* Mo3Au2 (No. 139): GGA-PBEsol K0 218 GPa
* CaCd2SSe2 (No. 44): GGA-PBEsol K0 48 GPa
* TiNb4 (C2/m): HSE06 hybrid DFT K0 169 GPa
* Ti3VC3 (No. 63): r2SCAN meta-GGA K0 216 GPa
* Cu5PdNi2 (No. 139): r2SCAN meta-GGA K0 181 GPa
* Ti4RuNiAl6 (Imm2): MACE-MPA-0 (machine-learned potential) K0 138 GPa
* CoMn2TaO6 (P1): SevenNet-0 (machine-learned potential) K0 121 GPa
* TiPtNiCd (No. 119): SevenNet-0 (machine-learned potential) (remark: doubtful: it relaxed to a cell whose proportions differ from the given one's by over 8%) K0 144 GPa
* fcc zirconium: PET-OMat-S (machine-learned potential) K0 83 GPa [lab value: Zr (P63/mmc): bulk modulus = 89.24 GPa (298 K)]
* Na2AgAuSe2 (No. 187): GGA-PBEsol K0 41 GPa
* NbZn2 (No. 139): GGA-PBEsol K0 140 GPa
* MoSbF6 (No. 147): PET-OMat-S (machine-learned potential) (remark: not the ground state) K0 13 GPa
* ordered Mg0.5Zn1.5LaAl2 (No. 115): GGA-PBEsol K0 72 GPa
* Ta2NbMo3 (R-3m), on the lattice of Hf2NbMo3: GGA-PBEsol K0 188 GPa
* TiPt2Al (No. 123), constrained to the TiCu2Al lattice: EAM (force field) (remark: doubtful: it relaxed to a cell whose proportions differ from the given one's by over 8%) K0 229 GPa
* Be4OsGe (No. 216), constrained to the Be4FeGe lattice: GGA-PBEsol K0 273 GPa
* RbOsF6 (No. 166): r2SCAN meta-GGA K0 21 GPa
* Ta2Nb3Au (Cmmm): HSE06 hybrid DFT K0 193 GPa
* 1T-vanadium disulfide (No. 164): rev-vdW-DF2 K0 50 GPa
* FeCo3Al2 (No. 123): GGA-PBEsol K0 199 GPa
* Mg2BeCd3S6 (P3m1): PET-OMat-S (machine-learned potential) K0 56 GPa
* La3Au3Bi2AsH3 (R3): PET-MAD-S 1.6 (machine-learned potential) K0 59 GPa
* MgAl3 (I4/mmm), on the lattice of VAl3: PET-OMat-S (machine-learned potential) K0 131 GPa
* TaCuAl (No. 74): HSE06 hybrid DFT K0 176 GPa
* Fe3CoNi12 (No. 123): r2SCAN meta-GGA K0 213 GPa
* MoNiCu5 (Cm): PET-OMat-S (machine-learned potential) K0 168 GPa
* Rh4Zn3As (No. 139): GGA-PBEsol K0 205 GPa
* ordered Cd0.25Hg0.75S (No. 160): GGA-PBEsol K0 61 GPa
* Hf2Fe2Zn (No. 71): SevenNet-l3i5 (machine-learned potential) K0 147 GPa
* ordered Ga0.2Al0.8Sb (No. 119): r2SCAN meta-GGA K0 56 GPa
* CuGaS2 (copper gallium sulfide) (No. 46): SevenNet-0 (machine-learned potential) K0 67 GPa [lab value: CuGaS2 (chalcopyrite, I-42d): bulk modulus = 94 GPa]
* Ti2PtNiCu2Al2 (No. 115): r2SCAN meta-GGA K0 172 GPa